ordered GaP0.2As0.8 (Cm), Ge_{As} defect (site 1 of 4), 1 in 20 / PET-OMat-S (machine-learned potential) / energy of substitution 0.92 eV
IrPt4 (001) surface (I4/m), 7.9 Å film / SevenNet-0 (machine-learned potential) / specific surface energy 1.96 J m-2
ordered GaP0.4As0.6 (R3m), Bi_{As} defect (site 2 of 3), 1 in 12 / SevenNet-0 (machine-learned potential) / energy of substitution 1.14 eV
HfNb2CN2 (P-3m1) / optB86b-vdW / mean density of states in a window of roughly ±0.4 eV centred on E_F 0.362 states/eV per atom
L11 PtCu, V_{Pt}^0 defect, 32-atom cell, Pt-rich / PET-OMat-S (machine-learned potential) / formation energy 1.96 eV
Ca10ZnCdO12 (C2/m) / DFT-PBE / E_mix (ref. Ca5ZnO6 and Ca5CdO6, both P2/m) 1.617 meV/atom
MoCrSi2 (001) surface (P2_1), 14.1 Å film / DFT-PBEsol / mean nearest-neighbour distance 2.392 Å / extent of the slab's atomic coordinates along the surface normal 12.40 Å / shortest nearest-neighbor distance 2.336 Å
Cu2InGaS4 (I-4), V_{Cu}^0 defect (site 1 of 2), 32-atom cell / DFT-PBE / mean outward displacement of first-shell atoms from the defect site -0.042 Å / maximum displacement of a host atom from its unrelaxed position 0.076 Å
tantalum nitride (TaN) (P-62m), (10-10) face, 16.5 Å film / DFT (LDA) / electron work function 4.16 eV; vs measured: TaN (phase not stated): work function 4.3 eV (film, approximate, gate metal)
AuCu2AsSe4 (P-42m) / PET-OMat-S (machine-learned potential) / polycrystalline shear modulus in the Voigt-Reuss-Hill approximation 10.64 GPa / Young's modulus (Voigt–Reuss–Hill average) 30.15 GPa / elastic tensor component C11 74.03 GPa / elastic tensor component C12 54.36 GPa / elastic tensor component C13 52.45 GPa / elastic tensor component C33 73.83 GPa
TiIrO4 (Cmmm), F_{O} defect (next to 1 Ir and 2 Ti), 1 in 16 / DFT-PBE / a 6.504 Å / lattice constant b 6.463 Å / c-axis lattice parameter 3.111 Å / average of the 3 shortest interatomic distances from the doping site 2.181 Å / relative change in mean atomic volume 0.805 %
chalcopyrite silver gallium selenide / hybrid DFT (HSE06) / calculated band gap 1.31 eV; vs measured: band gap 1.83 eV (direct)
CoCuSi2 (010) surface (Pmc2_1), 5.7 Å film / WC (remark: doubtful: it includes the strain energy of another functional's geometry) / specific surface energy 2.01 J m-2
niobium tetrabromide (NbBr4) (C2/m), Te_{Br} defect (site 3 of 3), 4.17% Te / r2SCAN+D3(BJ) / a 12.46 Å / lattice constant b 7.266 Å / c-axis lattice parameter 8.689 Å / average of the 2 shortest interatomic distances from the doping site 2.696 Å / relative change in mean atomic volume 1.870 %
HfSiC2 (R3m), V_{Si}^0 defect, 28-atom cell / DFT-PBE / calculated maximum gap around the Fermi energy 0.917 eV / calculated gap between the highest occupied and lowest unoccupied levels 0.000 eV
Al4P2AsSb (Pm) / PET-OMAD-S (machine-learned potential) / mean atomic volume 23.0 A^3/atom
15R-zinc sulfide (11-20) surface (R3m), 5.8 Å film / DFT-PBE / mean nearest-neighbour distance 2.293 Å / extent of the slab's atomic coordinates along the surface normal 4.113 Å / shortest nearest-neighbor distance 2.261 Å
Mg2Zn3CdO6 (Cm) / DFT (r2SCAN) / average electronic part of the relative permittivity 4.012 / polarization-averaged long-wavelength refractive index 2.003
InAlPAs (010) surface (Pm), 18.4 Å film / DFT-PBE / E_vac − E_CBM 4.10 eV
alpha-cristobalite silica (001) surface, 10.6 Å film / PBE+D3(BJ) (remark: doubtful: it includes the strain energy of another functional's geometry) / specific surface energy 2.09 J m-2; vs measured: SiO2 (amorphous): mean surface energy 0.259 J/m² (296 K, surface enthalpy, dried precipitated silica gel, heat of solution calorimetry)
ordered ZnSe0.25S0.75 (P-43m) / Stillinger-Weber (force field) / mean atomic volume 20.8 A^3/atom
ordered Si0.5Sn0.5 (Ama2), V_{Sn}^0 defect (next to 2 Si and 2 Sn), 48-atom cell, Sn-rich / DFT-PBE (remark: doubtful: it includes the strain energy of another functional's geometry) / formation energy 0.34 eV
Mg2Si (Fm-3m), (110) surface, 4.5 Å film / DFT-PBEsol / specific surface energy 0.81 J m-2
BaAgAs (P63/mmc), (11-20) surface, 9.1 Å film / DFT (r2SCAN) / E_vac − E_CBM 2.73 eV
Co2Ag2Al3 (Cm) / SevenNet-l3i5 (machine-learned potential) / mean atomic volume 15.1 A^3/atom
Pb2SnS2Se (Cm), (010) surface, 6.4 Å film / PBE0@PBE / calculated band gap 1.75 eV
ordered Zr0.5Hf0.5C (R-3m) / DFT-PBEsol / mean atomic volume 12.5 A^3/atom
InGa3O6 (Cm), neutral O vacancy (site 3 of 6), 30-atom cell, from the pure elements / MACE-MPA-0 (machine-learned potential) / formation energy 4.61 eV
ordered Sn0.0625Ge0.0625Si0.875 (P-42m), Sn_{i}^0 defect, 32-atom cell, from the pure elements / DFT-PBEsol / formation energy 3.44 eV
Mg2Cd2HgSe5 (C2) / DFT (r2SCAN) / enthalpy of formation -0.94 eV atom⁻¹
Pt3SSe5 (P31m), ultrathin sheet, 1 layer / DFT-PBE (remark: doubtful: it includes the strain energy of another functional's geometry) / enthalpy of formation -0.39 eV atom⁻¹
CoNi3Si8 (Cmmm), Ge substituting for Si (next to 2 Co, 2 Ni and 6 Si), 1 in 16 / DFT-PBEsol / energy of substitution 0.68 eV